Formula & Case & Functional & Remark & out-of-plane IR intensity per cell [km/mol] \\
\hline
hydroxylated α-cristobalite SiO$_{2}$(101) (single silanols, 4.9 OH/nm²) & band of the bend of OH bonded to Si (mixed with the motion of the slab's own bonds; Si-O stretch of OH bonded to Si; the lower in wavenumber of 2 such; 2 modes per cell) at the reacting site before the step O-HfCl3* + N2H4 → O-HfCl2(NHNH2)* + HCl (earlier: HfCl4 binds at O-H and loses Cl as HCl), 1.6 nm² cell & DFT-PBEsol & not checked against measurements; less sure, as it couples to atoms that were held & 110 \\